optB88-vdW run on Mo₄S₇Se (space group P3m1), at a pressure of 3 GPa finished: m_e* = 0.58 m_0
RPBE+D3 run on InCuOTe (space group Pmm2), at 0.5 GPa finished: DOS within ~0.2 eV of E_F = 0.307 states/eV per atom, average Fermi velocity = 4.007 10⁵ m/s
WC run on ZrNbTi₂Si₄ (space group Pmm2) finished: DOS within ~0.2 eV of E_F = 0.553 states/eV per atom
DFT (PBEsol) run on Zn₃Mn (space group Pm3̄m) (remark: not the ground state) finished: net magnetic moment μ = 0.57 μB per atom